1. Ti2MoFe5B2 in P4/mbm: r²SCAN Im ε_inter at ħω = 3 eV 26, Im ε_inter at ħω = 5 eV 11
2. Ca12MgCu5 in Immm: r²SCAN computed band gap 0.00 eV